{"formula": "the aqueous cleavage of the Si-N bond of Si(CH3)3-NHSiH3 (a cluster model of SiCN) by HF2⁻ with NH4⁺", "case": "3 further explicit waters, etchant at 1 mol/L, its parts already together, direct path with no adduct", "xc": "ωB97M-V/SMD//B3LYP-D4", "remark": "this method missed its lab check; the change with temperature is unreliable; ωB97M-V's Si-N barriers are far below those from measured etch rates", "Gibbs energy barrier at 80 °C (largest rise from the reactants or any minimum reached first) [kJ/mol]": 72.0, "log10 of the Eyring rate per bond in s⁻¹ (80 °C, 1 mol/L of preassociated etchant)": 2.2}
{"formula": "Si42C10O64 model of amorphous silicon oxycarbide containing 9 at.% carbon and no hydrogen", "case": "reaction Si-O + H2S → Si-SH + H-O of one molecule with one Si-O bond, product state for one representative 1.66 Å bond, attacked Si coordinated to 3 O and 1 C, leaving O coordinated to 2 Si at 129° to that bond", "xc": "r²SCAN+rVV10", "remark": "the glass is a bond-switching model; other bonds change too", "distance from the attacked Si to the leaving O [Å]": 4.33, "distance from the attacked Si to the molecule's S [Å]": 2.12, "distance from the molecule's S to the transferred H [Å]": 3.47, "distance from the leaving O to the transferred H [Å]": 0.97}
{"formula": "amorphous oxide of In and Zn in the atomic ratio 5:1", "case": "O atom (bonded to 4 In; 2.97 Å from the defect) at interstitial H (charge -1; as a hydroxyl; nearest metals Zn at 2.3 Å, Zn at 2.6 Å, In at 2.7 Å, In at 2.7 Å and In at 3.0 Å)", "xc": "LAK on r²SCAN geometries", "remark": "such values missed their lab check; a learned potential made the glass; it may ionize in a larger cell; metals trap two of the electrons, and in HSE06 such forms are almost never as stable as charge +1; includes a lasting rearrangement of the glass; the sign means little, as η is near 1", "quadrupole coupling C_Q of ¹⁷O [MHz]": 2.31}
{"formula": "LiNbO3-type lithium metatantalate", "case": "palladium interstitial defect", "xc": "DFT (r2SCAN)", "remark": "the guest may have taken a host atom's site", "Bader charge of the Pd atom (defect charge +4) [e]": 1.51, "Bader charge of the Pd atom (defect charge +3) [e]": 1.28, "Bader charge of the Pd atom (defect charge +2) [e]": 1.05, "Bader charge of the Pd atom (defect charge +1) [e]": 0.66, "Bader charge of the Pd atom (defect charge 0) [e]": 0.25}